First-principles data

HSE06 run on Fe4SeTe3 [#44] finished: calculated bandgap energy = 0.82 eV